beta-Ga<sub>2</sub>O<sub>3</sub> (C2/m, #12), vacant gallium site (Va<sub>Ga</sub>), charge 0, spin 1/2, on the Ga site with 4 O at a mean 1.84 Å, about C1 symmetry, nucleus: Ga with 5 O at 1.87 to 2.08 Å, part of the defect, 3.19 Å from the atom with the most spin by hybrid DFT (HSE06) (remark: this charge is never the stable one; the isotropic part lacks core polarization) -> principal ⁶⁹Ga hyperfine value (smallest in size) -3.24 MHz, principal ⁶⁹Ga hyperfine value (middle in size) -4.55 MHz, principal ⁶⁹Ga hyperfine value (largest in size) -4.58 MHz
SiOCH model surface of methylated a-SiO<sub>2</sub> (2.8 Si-CH<sub>3</sub>/nm², 1.4 OH/nm²), tetrakis(dimethylamido)zirconium adsorbed, 1.45 nm² cell by r2SCAN+rVV10 (remark: not checked against measurements; one patch of a glass that a learned potential made; the slab may have a lower form) -> molecular adsorption energy (negative if bound) -1.27 eV
O transfer from adsorbed O<sub>3</sub> to the surface, leaving adsorbed O<sub>2</sub>, on Ir(111) already bearing 1.2 MeCp ligands per square nanometer, 1.61 nm² cell by harmonic transition-state theory on rev-vdW-DF2 (remark: this method missed its lab check on clean surfaces' barriers; no saddle, as the path falls straight to the products) -> log10 of the backward rate constant in s⁻¹ (300 °C, per site at unit coverages) -5.2, log10 of the reaction probability per collision from the gas (300 °C, if the layer doesn't block it) 0.0
polar o-phase (Pca21) Hf<sub>0.5</sub>Zr<sub>0.5</sub>O<sub>2</sub> (011) film with 8 layers of metal ions and vacuum on both sides, polar axis c, Hf and Zr in alternate planes, 1×2 cell, with 1 × (OH⁻ added on the positive face and H⁺ added on the negative face) per 75 Å² cell by r2SCAN+rVV10 (remark: not checked against measurements; includes the effect of the field from its faces' net charge) -> excess stress per face along the cell's 5.25 Å edge (positive if tensile) -0.65 N/m, excess stress per face perpendicular to the cell's 5.25 Å edge (positive if tensile) 2.83 N/m, magnitude of the shear excess stress per face along the cell's 5.25 Å edge 0.98 N/m
zinc-blende Ge<sub>0.5</sub>Si<sub>0.5</sub>, hydrogen interstitial (H<sub>i</sub>), ordered model, charge +1, no free-carrier scattering, 1e20 defects/cm³ by PBEsol (partly with r2SCAN force constants) + T-matrix and Boltzmann transport (remark: the same calculation in r2SCAN missed its lab check on dopants that give free carriers; the real, disordered material conducts heat much less well; rough, as an atom is too loosely held to be harmonic) -> mean phonon-defect scattering rate (0.5 THz) 0.0033 ns⁻¹, mean phonon-defect scattering rate (1 THz) 0.069 ns⁻¹, mean phonon-defect scattering rate (1.5 THz) 1.8 ns⁻¹, mean phonon-defect scattering rate (2 THz) 80 ns⁻¹, mean phonon-defect scattering rate (3 THz) 35 ns⁻¹, mean phonon-defect scattering rate (4 THz) 18 ns⁻¹
gaseous TiCl4(NMe3) by PBE0-D3(BJ) -> dipole moment 5.31 D, HOMO energy -8.48 eV, calculated HOMO-LUMO gap 5.22 eV, zero-point energy 341.3 kJ/mol, standard entropy at 298 K 465 J/(mol K), harmonic wavenumber of the strongest infrared band 473 cm-1
amorphous In-Ga-Zn-O (In:Ga:Zn = 1:1:4), Zn atom (bonded to 3 O and 1 H; to 4 O without the defect; 1.73 Å from the defect) at an O vacancy holding two H (charge 0; as two H on metals; the missing O was bonded to 1 Ga and 2 Zn; nearest metals Zn at 1.8 Å, Zn at 1.9 Å, Ga at 2.4 Å, Zn at 3.3 Å and Ga at 3.3 Å) by HSE06 on r2SCAN geometries (remark: such values missed their lab check; a learned potential made the glass) -> quadrupole coupling C_Q of ⁶⁷Zn -16.2 MHz
monoclinic HfO<sub>2</sub> (P2<sub>1</sub>/c, #14), vacant oxygen site paired with lanthanum on the hafnium site (Va<sub>O</sub>–La<sub>Hf</sub>), charge +2, spin 1/2, on the O site with 3 Hf at a mean 2.08 Å, about C1 symmetry, nucleus: Hf with 7 O at 2.04 to 2.21 Å, 2.19 Å from the atom with the most spin by PBEsol on HSE06 geometries (remark: the isotropic part lacks core polarization) -> isotropic ¹⁷⁷Hf hyperfine coupling a -10.8 MHz, axial ¹⁷⁷Hf hyperfine coupling b (A∥ = a + 2b) -0.47 MHz
L12 TiIr<sub>3</sub> (Pm-3m, #221), r2SCAN structure by LAK -> mean Fermi velocity 5.84 ×10⁵ m/s
clean ruthenium (0001) surface, reaction HfCp(NMe2)3 → C11H22HfN3* + H* (by C-H scission; HfCp(NMe2)3 = (cyclopentadienyl)tris(dimethylamido)hafnium) at a full inhibitor layer of diethyl sulfide (bound by Et2S → C2H5S* + C2H5*; 2.5 per nm²), 1.57 nm² cell, gas at 10 Pa by transition-state theory on rev-vdW-DF2//r2SCAN+rVV10 (remark: not checked against measurements; an unconfirmed saddle; assumes that the H is carried off; the inhibitors move aside, over an unknown barrier; with estimated vibrations) -> log10 of the net rate per site in s⁻¹, ignoring competing reactions (150 °C) -11.8, log10 of the net rate per site in s⁻¹, ignoring competing reactions (250 °C) -10.9, log10 of the net rate per site in s⁻¹, ignoring competing reactions (350 °C) -10.3
As<sub>2</sub>Se<sub>3</sub> (C2/m, #12), oxygen on the selenium site (O<sub>Se</sub>), on the 4i site with 3 As neighbours at a mean 2.64 Å by r2SCAN+rVV10 -> distance from the O atom to its nearest neighbour, As (charge 0) 1.72 Å, displacement of the O atom from the lattice site (charge 0) 0.69 Å, distance from the O atom to its nearest neighbour, As (charge -2) 1.70 Å, displacement of the O atom from the lattice site (charge -2) 0.64 Å
Co impurity at the coincidence interface of (111)-oriented Cu and (0001)-oriented Ti, substituting on the most compressed Cu site, one solute atom per 0.66 nm², matched at 4:3 surface cells, rotated by 30°, Ti strained by -0.6% and -0.6% by DFT (r2SCAN) (remark: not checked against measurements; an idealized interface, with no sites tried inside the Ti) -> segregation energy from a substitutional site in bulk Cu (negative if bound) 0.02 eV